In2Se5 (space group C2/m); HSE06 with spin-orbit coupling; ΔE$_g$ (smallest vertical gap minus band gap, HSE06 with SOC) 0.22 eV; HSE06 energy gap without minus with spin-orbit interaction 0.03 eV
cubic TiV$_2$O$_4$ (space group Fd-3m, No. 227), temperature: 300; Boltzmann equation in PET-OMat, on a structure that the potential relaxed and DFT didn't; MLIP-BTE average phonon linewidth normalized by frequency at 300 K 0.74 %; κ$_C$/(κ$_P$ + κ$_C$) at 300 K (phonon BTE, ML potential) 2.43 %; τ$_{4ph}$⁻¹/τ$_{tot}$⁻¹ for heat-carrying phonons at T = 300 K (machine-learned potential, Boltzmann equation) 3.9 %; MLIP-BTE mean free path Λ$_{50}$ at 50% thermal conductivity accumulation at 300 K 60.9 nm
cubic Ag$_2$TiIn (1 1 0) surface (space group Fm-3m, No. 225); r2SCAN; surface energy σ 1.1 J m-2
MgZn2Te3 (space group Cc), temperature: 300, mass of: Zn, mass: 112.4; Boltzmann equation in r²SCAN+rVV10, with Zn's mass set to 112.4; 4-phonon to total scattering rate ratio τ$_{4ph}$⁻¹/τ$_{tot}$⁻¹ for heat-carrying modes with one element's mass rescaled (phonon BTE, r2SCAN, 300 K) 15.8 %; mean free path above which phonons carry half of the heat at 300 K (Boltzmann transport equation, r²SCAN, altered mass for one element) 189.9 nm; κ$_L$ along a at 300 K (BTE, r2SCAN, one element's mass modified) 6.61 W/(m K); b-axis lattice thermal conductivity at 300 K (BTE, r2SCAN) with the atomic mass of one element changed 5.83 W/(m K); r²SCAN Boltzmann transport lattice thermal conductivity κ$_{lat}$ along c at 300 K with an artificial mass for one element 6.67 W/(m K)
trigonal GaSiTe$_3$ (space group P-31m, No. 162), start: HSE06; GW (G0W0@HSE06); theoretical band-gap energy 0.5 eV
monoclinic YSbO$_4$ (space group P2$_1$/c, No. 14); r2SCAN; theoretical E$_g$^dir 3.38 eV
TiVGeC (space group P63mc), (10-11) surface; r2SCAN; surface energy σ 2.0 J m-2
rock-salt LaO (space group Fm-3m); r²SCAN+rVV10; formation enthalpy -3.1 eV per atom